r2SCAN meta-GGA run on nitrogen substituting for silicon with added hydrogen close to the interface between SiO₂ and Si(001), distance from interface 1 into the Si: 2.8 Å (remark: one site in one model; shallow levels aren't counted) finished: stable charge across the gap of Si = 0.00 e